{"formula": "Ni(cyclo[CCHCHCHCH])Cp adsorbed on Ni/Si-terminated NiSi(111)", "xc": "rev-vdW-DF2", "shortest Ni–Si bond length between adsorbate and surface [Å]": 2.23, "shortest C–Si bond length between adsorbate and surface [Å]": 1.96, "d_max(C-C) within the adsorbate [Å]": 1.52, "longest intra-adsorbate Ni-C bond length [Å]": 2.24}
{"formula": "NiI adsorbed on Ni-terminated δ-Ni2Si(100) (axes b < a < c)", "xc": "rev-vdW-DF2", "shortest Ni–Si bond length between adsorbate and surface [Å]": 2.26, "shortest Ni(adsorbate)–Ni(surface) bond length [Å]": 2.49, "shortest I–Ni bond length between adsorbate and surface [Å]": 2.66, "Ni–I bond distance in the adsorbate [Å]": 2.54}